Calculated properties

When Sn6Au5 (#12) is calculated with r2SCAN, the volume is 25.0 Å³/atom. We ran r2SCAN+rVV10 on Sc2SmNa3Te6 (#12) and found that its volume is 29.7 Å³/atom. We ran r2SCAN on AgPdRh2Ba6 (#146) and found that its volume is 39.5 Å³/atom. When Bi2Ba5O2 (#123) is calculated with r2SCAN+rVV10, the volume is 33.9 Å³/atom.